Simulation summary

* RbKCaSnO4 (P2/m, monoclinic): r2SCAN+D3(BJ) E_form -2.19 eV/atom
* NaBSiS4 (I-4, tetragonal): DFT (LDA) E_form -0.79 eV/atom
* Mg3WP3 (Cmcm, orthorhombic): DFT-HSE06 E_form -0.14 eV/atom
* ordered W0.75Mo0.25 (Ama2, orthorhombic): DFT-PBEsol E_form 0.09 eV/atom
* Ag2FeSiS4 (Fmm2): vdW-DF-C09 (remark: doubtful: it includes the strain energy of another functional's geometry) E_form -0.41 eV/atom
* Ga2ScAsS3 (Cm, monoclinic): DFT (LDA) E_form -0.91 eV/atom
* SrBi2In2O7 (R32): MACE-MPA-0 (machine-learned potential) E_form -1.65 eV/atom
* LaCuAl2Ga (I4mm, tetragonal): PBEsol+D3(BJ) E_form -0.54 eV/atom
* HgAu5Cu2 (I4/mmm, tetragonal): DFT-PBEsol E_form 0.00 eV/atom
* LaYLuAlO6 (R3, rhombohedral): DFT-PBEsol E_form -3.41 eV/atom
* ordered Mg0.5Zn0.5Se (R-3m, rhombohedral): DFT (LDA) E_form -0.82 eV/atom
* ZrPtCoAl (F-43m, cubic): vdW-DF2 (remark: not the ground state) E_form -0.75 eV/atom
* Sr2PdPtP2 (Pc, monoclinic): DFT-PBEsol E_form -1.07 eV/atom
* Fr2NaAlF6 (Fm-3m): r2SCAN+D4+SOC E_form -3.39 eV/atom
* CuNi4Zn5 (P4/mmm, tetragonal): DFT-HSE06 (remark: doubtful: it includes the strain energy of another functional's geometry) E_form -0.22 eV/atom
* HfNi2P2 (P-3m1, trigonal): DFT-HSE06 (remark: doubtful: it includes the strain energy of another functional's geometry) E_form -0.92 eV/atom
* Na2HgTe2 (I4/mmm, tetragonal): DFT-HSE06 E_form -0.70 eV/atom
* MgYAu4 (F-43m): DFT-HSE06 E_form -0.53 eV/atom
* KTlPb2Br6 (R3, rhombohedral): r2SCAN+rVV10 E_form -1.38 eV/atom
* La3Al (Pm-3m, cubic): DFT-r2SCAN E_form -0.22 eV/atom
* ordered MoGe0.25Sn0.75 (P-6m2, hexagonal): rev-vdW-DF2 (remark: doubtful: it includes the strain energy of another functional's geometry) E_form 0.26 eV/atom
* WPt2 (I4/mmm): DFT-PBEsol E_form -0.23 eV/atom
* Ca2Rh2Zn (Immm, orthorhombic): PET-OMAD-S (machine-learned potential) E_form -0.41 eV/atom
* Y2In2AlN5 (R-3m, rhombohedral): PET-OMat-S (machine-learned potential) E_form -0.76 eV/atom